Simulation summary

At the RPBE//r2SCAN+rVV10 level, the reaction Ga* + 3 F* + 3 C2H6(g) → Ga vacancy + Ga(C2H5)3(g) + 3 HF(g) at a top Ga atom (originally bonded to 5 F) on glassy GaF3 (1.39 nm² surface cell) (remark: r2SCAN+rVV10 missed its lab check on which materials etch; one site of one small amorphous model) shows an overall ΔE per removed atom of 4.85 eV. At the r2SCAN+rVV10 level, the etch reaction MgF2(s) + 2 NMe3(g) → MgF2(NMe3)2(g) of bulk crystalline MgF2 [P42/mnm] shows an overall ΔE per removed atom of 1.80 eV. According to ωB97M-V//r2SCAN+rVV10, the reaction Sn* + 4 F* + THF(g) → Sn vacancy + SnF4(THF)(g) at a top Sn atom (originally bonded to 6 F) on SnF4(001) (1.65 nm² cell) (remark: not checked against measurements) has an overall ΔE per removed atom of 3.17 eV. According to rev-vdW-DF2//r2SCAN+rVV10, the reaction Sn* + 4 F* + 2 Zn(C2H5)2(g) → Sn vacancy + SnF2(C2H5)2(g) + 2 ZnF(C2H5)(g) at a top Sn atom (originally bonded to 5 O and 1 F) on fluorinated rutile SnO2(110), with 9.3 F per nm² (1.29 nm² cell) (remark: r2SCAN+rVV10 missed its lab check on which materials etch; sensitive to the slab's thickness) has an overall ΔE per removed atom of 3.05 eV. According to rev-vdW-DF2//r2SCAN+rVV10, the etch reaction ZrF4(s) + 4 iPrOH(g) → Zr(OiPr)4(g) + 4 HF(g) of bulk crystalline ZrF4 [C2/c] (remark: only r2SCAN+rVV10 has a lab check's verdict) has an overall ΔE per removed atom of 3.60 eV. According to HSE06-D3(BJ)//r2SCAN+rVV10, the reaction Al* + 3 F* + 3 Ga(NMe2)3(g) → Al vacancy + Al(NMe2)3(g) + 3 GaF(NMe2)2(g) at a top Al atom (originally bonded to 5 F) on α-AlF3 (11-20) (1.39 nm² surface cell) (remark: r2SCAN+rVV10 missed its lab check on which materials etch) has an overall ΔE per removed atom of 4.84 eV. At the RPBE//r2SCAN+rVV10 level, the etch reaction ZnF2(s) + 2 NMe3(g) → ZnF2(NMe3)2(g) of bulk crystalline ZnF2 [P42/mnm] (remark: only r2SCAN+rVV10 has a lab check's verdict) shows an overall ΔE per removed atom of 0.23 eV. According to HSE06-D3(BJ)//r2SCAN+rVV10, the reaction Ni* + 2 F* + PMe3(g) → Ni vacancy + NiF2(PMe3)(g) at a top Ni atom (originally bonded to 5 F) on (110)-oriented NiF2 surface (1.20 nm² surface cell) (remark: not checked against measurements; a structure isn't fully relaxed; another spin state is close in energy) has an overall ΔE per removed atom of 3.90 eV. According to r2SCAN+rVV10, the etch reaction PdCl2(s) + 2 HNMe2(g) → Pd(NMe2)2(g) + 2 HCl(g) of bulk crystalline PdCl2 [Pnnm] has an overall ΔE per removed atom of 3.67 eV. At the ωB97M-V//r2SCAN+rVV10 level, the etch reaction CdF2(s) + 2 NH3(g) → CdF2(NH3)2(g) of bulk CdF2 [Fm-3m] (remark: only r2SCAN+rVV10 has a lab check's verdict) shows an overall ΔE per removed atom of 1.64 eV. At the ωB97M-V//r2SCAN+rVV10 level, the reaction Y* + 3 F* + 3 SiCl4(g) → YCl3(g) + 3 SiFCl3(g) at the added Y atom (originally bonded to 6 F) on YF3 (010) with one YF3 unit added (1.66 nm² surface cell) (remark: r2SCAN+rVV10 missed its lab check on which materials etch) shows an overall ΔE per removed atom of 1.96 eV. At the HSE06-D3(BJ)//r2SCAN+rVV10 level, the reaction Sr* + 2 F* + Ga(NMe2)3(g) → Sr vacancy + SrF(NMe2)(g) + GaF(NMe2)2(g) at a top Sr atom (originally bonded to 7 F) on (111)-oriented SrF2 surface (1.29 nm² surface cell) (remark: r2SCAN+rVV10 missed its lab check on which materials etch) shows an overall ΔE per removed atom of 7.60 eV. According to r2SCAN+rVV10, the etch reaction ScF3(s) + 2 Hacnac(g) → ScF(acnac)2(g) + 2 HF(g) (acnac = 4-iminopent-2-en-2-olate) of bulk crystalline ScF3 [Pm-3m] has an overall ΔE per removed atom of 3.11 eV. At the rev-vdW-DF2//r2SCAN+rVV10 level, the reaction Zr* + 4 F* + 4 HNMe2(g) → Zr(NMe2)4(g) + 4 HF(g) at the added Zr atom (originally bonded to 6 F) on β-ZrF4(100) bearing one additional ZrF4 unit (1.54 nm² surface cell) (remark: r2SCAN+rVV10 missed its lab check on which materials etch) shows an overall ΔE per removed atom of 6.04 eV. At the RPBE//r2SCAN+rVV10 level, the etch reaction ZnCl2(s) + Htfac(g) → ZnCl(tfac)(g) + HCl(g) (tfac = trifluoroacetylacetonate) of bulk crystalline ZnCl2 [Pna21] (remark: only r2SCAN+rVV10 has a lab check's verdict) shows an overall ΔE per removed atom of 0.81 eV. At the r2SCAN+rVV10 level, the reaction Y* + 3 Htfac(g) → Y vacancy holding 3 H + Y(tfac)3(g) (tfac = trifluoroacetylacetonate) at a top Y atom (originally bonded to 5 O) on clean (111) surface of bixbyite Y2O3 (1.94 nm² surface cell) (remark: this method missed its lab check on which materials etch) shows an overall ΔE per removed atom of -1.83 eV. According to RPBE//r2SCAN+rVV10, the reaction Ti* + 4 F* + 3 H(Me2amd)(g) → Ti vacancy + TiF(Me2amd)3(g) + 3 HF(g) (Me2amd = N,N'-dimethylacetamidinate) at a top Ti atom (originally bonded to 4 O and 2 F) on fluorinated anatase TiO2(101), with 10.3 F per nm² (1.16 nm² cell) (remark: r2SCAN+rVV10 missed its lab check on which materials etch) has an overall ΔE per removed atom of 4.29 eV. At the rev-vdW-DF2//r2SCAN+rVV10 level, the etch reaction Ni(s) + 2 HCl(g) + 2 PMe3(g) → NiCl2(PMe3)2(g) + H2(g) of Ni bulk crystal [Fm-3m] (remark: only r2SCAN+rVV10 has a lab check's verdict; another spin state is close in energy) shows an overall ΔE per removed atom of -2.04 eV. At the RPBE//r2SCAN+rVV10 level, the etch reaction MnCl2(s) + 2 HNMe2(g) → Mn(NMe2)2(g) + 2 HCl(g) of bulk crystalline MnCl2 [R-3m] (remark: only r2SCAN+rVV10 has a lab check's verdict) shows an overall ΔE per removed atom of 3.47 eV. At the RPBE//r2SCAN+rVV10 level, the etch reaction ZrO2(s) + 4 iPrOH(g) → Zr(OiPr)4(g) + 2 H2O(g) of bulk crystalline ZrO2 [P21/c] (remark: only r2SCAN+rVV10 has a lab check's verdict; the last uptake includes an O atom's return to its site) shows an overall ΔE per removed atom of 0.66 eV. According to r2SCAN+rVV10, the reaction In* + 3 F* + NMe3(g) → In vacancy + InF3(NMe3)(g) at a top In atom (originally bonded to 3 O and 3 F) on fluorinated bixbyite In2O3(111), with 3.4 F per nm² (1.78 nm² cell) (remark: not checked against measurements) has an overall ΔE per removed atom of 4.84 eV.